Formula  System  Functional  Remark  Energy of the activated complex relative to the reactant in the gas phase [eV]
loss of one H atom from adsorbed HCHO to the Ru(0001) surface, leaving HCO* and H*, at a CH3 precoverage of 5.9 per nm²  supercell area of 1.02 nm²  optB88-vdW//rev-vdW-DF2  the same calculation in rev-vdW-DF2 missed its lab check on clean surfaces' barriers; any barrier to entering the layer is left out  -1.10